Simulation summary

compound	space group	theory	remark	formation energy referenced to the C2/m phases of TaNO and NbNO [meV atom⁻¹]
TaNb3N4O4	No. 8	DFT (PBEsol)	doubtful: it includes the strain energy of another functional's geometry	4.234